Simulation summary

Compound	Space group	Case	Method	Wavenumber of the lowest-lying optical phonon at the Brillouin zone centre (negative if imaginary) [cm^-1]
Ti	P6/mmm	+1% biaxial strain in the (10-10) plane	PET-OMAD-S (machine-learned potential)	95.73